crystal; symmetry; system; measured; method; remark; result
SrAs2O6; P-31m; -; -; r²SCAN; -; "shear modulus 66 GPa; elastic modulus 168 GPa"
CaZrP2; No. 166; -; -; r²SCAN; -; "shear modulus 59 GPa; elastic modulus 144 GPa"
MnHfBr6; R3; -; -; HSE06; -; calculated band gap Eg 3.8 eV
La24Al7MoO48; No. 8; -; -; PBEsol; the magnetic order is undecided; total magnetic moment per atom 0.0 Bohr magnetons per atom
Ag2HgSnTeSe3; No. 1; -; -; HSE06; -; calculated band gap Eg 0.8 eV
Ag2HgSiSeS3; No. 8; -; -; r2SCAN+rVV10; -; "equilibrium crystal shape (ECS) elongation 1.1; Wulff area ratio A_{hkl}/A_total for the dominant form 31 %; Wulff crystal sphericity 0.927"
NpRuGa2; No. 63; -; -; r²SCAN; -; calculated band gap Eg 0.0 eV
Zr8N7; No. 123; spin-paired calculation; -; r²SCAN; -; "mass per unit volume 7.11 g/cm³; cohesion energy 7.09 eV/atom; DOS(EF) 0.333 per eV per atom"
HfZrO; No. 14; (011)-oriented surface; -; RPBE; on (011), next to Hf and Zr; RPBE dissociative adsorption energy of NH3 (adjacent fragments) -2.10 eV
tausonite (strontium titanium trioxide); -; -; density 5.13 g/cm³ (specific gravity); r2SCAN+rVV10; -; "mass per unit volume 5.15 g/cm³; cohesion energy 6.61 eV/atom"
Ti5O; C2/c; -; -; r²SCAN; -; total magnetic moment per atom 0.0 Bohr magnetons per atom
Sr4Bi2O; No. 107; Cs substituting for Sr; -; a hydrogen-like model (on r2SCAN+rVV10's band mass); a hydrogen-like estimate; "acceptor level above the VBM 0.01 eV; trap depth of the deepest defect level, relative to the nearest band edge 0.01 eV"
Th4C3; No. 166; -; -; r2SCAN+D4; -; "mass per unit volume 10.48 g/cm³; formation energy with respect to competing phases 16 meV atom⁻¹; DOS(EF) 0.52 per eV per atom"
CdAlAsSe; No. 160; Na substituting for Cd; -; the study of a defect (r2SCAN+rVV10, against HSE06's band edges, with one trapped carrier's self-interaction removed); -; defect formation enthalpy at mid-gap EF under the growth conditions most favourable to the defect 1.05 eV
ordered Zr0.5Ti1.5As; No. 107; (001)-oriented surface; -; r²SCAN; -; fluorine adsorption energy calculated with the r²SCAN functional -2.626 eV
sillenite-type Bi12TiO20; -; -; -; r2SCAN+rVV10; -; total magnetic moment per atom 0.0 Bohr magnetons per atom
AuInO2; No. 166; -; -; r²SCAN; -; E_f -1.2 eV/atom
Y3Sn4; No. 63; -; -; r²SCAN; -; E_f -0.7 eV/atom
sanmartinite (zinc tungsten oxide); -; -; -; PBEsol; -; total magnetic moment per atom 0.0 Bohr magnetons per atom
Al3O3N; R-3m; -; -; r2SCAN+rVV10; -; total magnetic moment per atom 0.0 Bohr magnetons per atom
Ti4ZnN2; P63/mmc; -; -; r²SCAN; -; "mass per unit volume 5.28 g/cm³; formation energy with respect to competing phases 74 meV atom⁻¹; cohesion energy 5.48 eV/atom; DOS(EF) 0.74 per eV per atom"
SrYAgSe3; Cmcm; -; -; r²SCAN; -; volume per atom 26 Å3/atom
Ni7RhO16; P-3m1; -; -; r2SCAN+U+rVV10; -; "mass per unit volume 5.43 g/cm³; formation energy with respect to competing phases 185 meV atom⁻¹; DOS(EF) 0.13 per eV per atom"
La2HfSe5; No. 62; -; -; r²SCAN; -; "shear modulus 34 GPa; elastic modulus 88 GPa"
Be15CrO16; No. 8; (041)-oriented surface; -; r²SCAN; -; surface energy per unit area 1.3 J/m²
Ta24W7Ga; No. 225; -; -; r²SCAN; -; total magnetic moment per atom 0.0 Bohr magnetons per atom
La3Ni3Al; No. 63; -; -; r2SCAN+rVV10; -; total magnetic moment per atom 0.0 Bohr magnetons per atom
K2ZnSiTe4; No. 121; (110)-oriented surface; -; r²SCAN; -; IP 3.3 eV
YZrPd6; No. 123; (112)-oriented surface; -; r²SCAN; -; workfunction 4.3 eV
Mg2HgTe3; No. 119; -; -; HSE06; -; calculated Eg^dir 1.81 eV
Sr2CdO3; No. 63; (001)-oriented surface; -; r²SCAN; -; surface energy per unit area 0.5 J/m²
Zr4NiP; No. 124; -; -; r²SCAN; -; total magnetic moment per atom 0.0 Bohr magnetons per atom